Simulation summary

RPBE run on N at the Σ17(410)[001] STGB in fcc Cu, one impurity atom per 0.79 nm² (remark: only its sign in r2SCAN was checked against measurements) finished: Rice-Wang strengthening energy per solute atom (positive = strengthening, negative = embrittling), solute in its most stable site on either fracture surface = -0.49 eV
GGA-PBEsol run on substitutional Mn on a Si site at the C54 TiSi2(001)/Ta-terminated WC-type TaN(0001) coincidence interface, 1 solute atom/1.38 nm², supercell matching 7:19 surface cells, rotation θ = 4.2°, ε(TaN) = -1.2%, -1.8%, with a < b < c (remark: the same calculation in r2SCAN missed its lab check; an idealized interface, with no sites tried inside the TaN; may depend strongly on the coverage; the conductor would break within itself first) finished: effect of solute on work of separation, per solute atom, Rice-Wang (positive = cohesion-enhancing, negative = embrittling), TaN-side fracture surface carrying the solute = 1.84 eV
GGA-PBEsol run on Br impurity at the Sigma 3 (111) symmetric tilt boundary about [1-10] in bcc Mo, one impurity atom per 0.69 nm² (remark: only its sign in r2SCAN was checked against measurements) finished: Rice-Wang strengthening energy per solute atom (positive = strengthening, negative = embrittling), solute in its most stable site on either fracture surface = -4.70 eV
r²SCAN run on Ni substituting for W at the (114)[1-10] symmetric tilt grain boundary in C11b WSi2, one solute atom per 0.82 nm² (remark: not checked against measurements) finished: Rice-Wang strengthening energy per solute atom (positive = strengthening, negative = embrittling), solute in its most stable site on either fracture surface = -0.60 eV, ΔW_sep per unit area with the solute on its preferred fracture surface, at the most stable site = -0.12 J m-2, surface segregation energy from a substitutional site in bulk WSi2, solute at its most stable site on either fracture surface (negative if bound) = -2.55 eV